- H-covered diamond(111), reaction H(g) + H* → H2(g) (abstraction by a radical) at a surface C atom, 0.88 nm² slab cell: r2SCAN+rVV10 d(H–H) at the TS (bond formed) 0.96 Å, transition-state interatomic distance of the C–H bond broken in the reaction 1.35 Å, lower bound on the magnitude of the imaginary frequency at the transition state 972 cm^-1
- otherwise H-passivated Si(001)-2×1 surface, reaction GeH3* + H* → GeH2* + H2(g) (elimination from an adsorbed fragment; the group's H leaves with the other site's H) at the two atoms of one dimer (Ge-GeH3 and Ge-H), 2.36 nm² slab cell: r2SCAN+rVV10 d(H–H) at the TS (bond formed) 0.76 Å, TS bond length of the shorter of the two Ge–H bonds that are cleaved 2.49 Å, R(Ge-H) in the transition-state geometry, longer of the two bonds broken 2.74 Å, lower bound on the magnitude of the imaginary frequency at the transition state 76 cm^-1
- Rh(111) clean surface, reaction H2 → H* + H* (dissociative adsorption), 0.99 nm² slab cell: r2SCAN+rVV10 (remark: r2SCAN+rVV10's magnetism here may be an artefact) TS bond length of the H–H bond that is cleaved 1.15 Å, lower bound on the magnitude of the imaginary frequency at the transition state 611 cm^-1
- Ge(110)-H surface, reaction H* + H* → H2(g) (recombinative desorption) at two top atoms that surface each other across a trough (Ge-H and Sn-H), 1.36 nm² slab cell: r2SCAN+rVV10 d(H–H) at the TS (bond formed) 0.77 Å, transition-state interatomic distance of the Ge–H bond broken in the reaction 2.30 Å, transition-state interatomic distance of the Sn–H bond broken in the reaction 2.75 Å, lower bound on the magnitude of the imaginary frequency at the transition state 170 cm^-1
- Co(0001) clean surface, reaction H2 → H* + H* (dissociative adsorption), 0.84 nm² slab cell: r2SCAN+rVV10 TS bond length of the H–H bond that is cleaved 1.16 Å, lower bound on the magnitude of the imaginary frequency at the transition state 880 cm^-1
- amorphous Si2N2O functionalized with NH2 at 1.7/nm², OH at 3.4/nm² and NH at 3.4/nm², reaction O-H* + Ge2H6 → O-GeH2(GeH3)* + H2, lateral cell area: 1.18 nm²: r2SCAN+rVV10 (remark: one patch of a glass that a learned potential made; the slab has a lower form) H-H separation at the saddle point (bond formed in the reaction) 0.84 Å, Ge–O separation at the saddle point for the bond that forms 2.89 Å, O–H separation at the saddle point for the bond that breaks 1.50 Å, Ge–H separation at the saddle point for the bond that breaks 2.06 Å, lower bound on ν_imag of the transition state 467 cm^-1, zero-point correction to the activation energy measured from the separated reactants 0.00 eV
- OH/NH-covered β-Si3N4(0001), with 6.0 OH nm⁻² and 6.0 NH nm⁻², reaction O-H* + MoCp2H2 → O-MoH(C5H5)2* + H2 (MoCp2H2 = bis(cyclopentadienyl)dihydridomolybdenum), lateral cell area: 1.50 nm²: r2SCAN+rVV10 (remark: the slab has a lower form) H-H separation at the saddle point (bond formed in the reaction) 0.78 Å, Mo–O separation at the saddle point for the bond that forms 2.83 Å, O–H separation at the saddle point for the bond that breaks 1.84 Å, Mo–H separation at the saddle point for the bond that breaks 2.29 Å, lower bound on ν_imag of the transition state 459 cm^-1, zero-point correction to the activation energy measured from the separated reactants -0.08 eV
- H-passivated Si(001)-(2×1) with one As atom immediately below the reaction site, reaction H* + H* → H2(g) (recombinative desorption) at the two atoms of one dimer (Si-H and Si-H), 2.36 nm² slab cell: r2SCAN+rVV10 d(H–H) at the TS (bond formed) 1.03 Å, TS bond length of the shorter of the two Si–H bonds that are cleaved 1.78 Å, R(Si-H) in the transition-state geometry, longer of the two bonds broken 1.82 Å, lower bound on the magnitude of the imaginary frequency at the transition state 1336 cm^-1
- methylated amorphous SiO2 (a model of SiOCH), with 2.8 Si-CH3 and 1.4 OH per nm², reaction O-H* + AlHMe2 → O-AlMe2* + H2 (AlHMe2 = hydridodimethylaluminium), 1.45 nm² cell: r2SCAN+rVV10 (remark: one patch of a glass that a learned potential made; the slab may have a lower form) H-H separation at the saddle point (bond formed in the reaction) 1.19 Å, Al–O separation at the saddle point for the bond that forms 1.93 Å, O–H separation at the saddle point for the bond that breaks 1.13 Å, Al–H separation at the saddle point for the bond that breaks 1.73 Å, lower bound on ν_imag of the transition state 862 cm^-1, zero-point correction to the activation energy measured from the separated reactants -0.02 eV
- (110)-oriented silicon terminated with one hydrogen per topmost surface atom, reaction Si-H* + PH3 → Si-PH2* + H2, lateral cell area: 1.25 nm²: r2SCAN+rVV10 H-H separation at the saddle point (bond formed in the reaction) 1.07 Å, P–Si separation at the saddle point for the bond that forms 2.49 Å, Si–H separation at the saddle point for the bond that breaks 1.78 Å, P–H separation at the saddle point for the bond that breaks 1.61 Å, lower bound on ν_imag of the transition state 1318 cm^-1
- H:In0.5Ga0.5P(001)-2×2, reaction AsH3(g) + H* → AsH2* + H2(g) (exchange with a surface group; the molecule's H atom bonds to the surface group's H atom, and the rest of the molecule stays on the surface) at a surface P atom, 1 H/dimer, cell area 1.28 nm²: r2SCAN+rVV10 (remark: one random arrangement of the alloy) d(H–H) at the TS (bond formed) 0.88 Å, transition-state interatomic distance of the As–H bond broken in the reaction 1.97 Å, transition-state interatomic distance of the P–H bond broken in the reaction 1.92 Å, lower bound on the magnitude of the imaginary frequency at the transition state 255 cm^-1
- a-Al2O3 slab with 7.2 surface OH per nm², reaction O-H* + GeH4 → O-GeH3* + H2, lateral cell area: 1.11 nm²: r2SCAN+rVV10 (remark: one patch of a glass that a learned potential made; other bonds change too; the slab has a lower form) H-H separation at the saddle point (bond formed in the reaction) 1.17 Å, Ge–O separation at the saddle point for the bond that forms 1.96 Å, O–H separation at the saddle point for the bond that breaks 1.10 Å, Ge–H separation at the saddle point for the bond that breaks 1.74 Å, lower bound on ν_imag of the transition state 368 cm^-1, zero-point correction to the activation energy measured from the separated reactants 0.00 eV